PET-OMAD-S (machine-learned potential) predicts that AgAuCd2 (Fm-3m) (remark: without LO-TO splitting) has a maximum zone-center phonon frequency (no LO-TO splitting) of 132 cm-1. LDA predicts that Cu2NiCo2 (R3m) has a total magnetic moment per atom of 0.71 μB/atom. r2SCAN gives TaAlSr2O6 (P4/mmm) a volume per atom of 12.1 Å^3/atom. MACE-MPA-0+D3(BJ) (machine-learned potential) predicts that CuBiSeCl2 (Cmcm) has a volume per atom of 22.8 Å^3/atom. GLLB-SC predicts that ordered WS1.75Te0.25 (Cm) (+1.6% uniaxial strain along [100]) has a computed band gap of 1.37 eV. PW91 gives TiZr2NbO8 (P-4m2) a total magnetic moment per atom of 0.03 μB/atom. PBE gives ordered Hg0.4Zn0.6S0.8Se0.2 (Imm2) an electron effective mass of 0.06 m0. PBEsol predicts that Sn2PbC3 (P3m1) has a volume per atom of 16.6 Å^3/atom. PBEsol gives NbTiCP (R3m) a computed band gap of 0.00 eV. WC predicts that Sn2CSi5 (Cmm2) (-2% uniaxial strain along [100]) has a volume per atom of 20.3 Å^3/atom. PBEsol gives AlMo2Zr3N6 (P3m1) (+3% uniaxial strain along [0001]) a volume per atom of 10.9 Å^3/atom. PBEsol predicts that beta-GeTe (-1.5% biaxial strain in the (001) plane) has an average in-plane normal stress (+ tensile, − compressive) of -2.749 GPa. MEAM (force field) gives Co2Fe (C2/m) (-1.5% uniaxial strain along [001]) an energy difference ΔE with respect to the unstrained lattice of 2.912 meV per atom and a uniaxial stress (+ tensile, − compressive) of -5.659 GPa. r2SCAN predicts that B2 CdAu (Pm-3m) has an incompressibility of 107 GPa. PBE predicts that CuNi (Cmmm) (remark: doubtful: it includes the strain energy of another functional's geometry) has a ΔE_f of 0.09 eV per atom. PBE gives a 2D form of GeSb2Te4 a CBM depth below vacuum of 4.17 eV.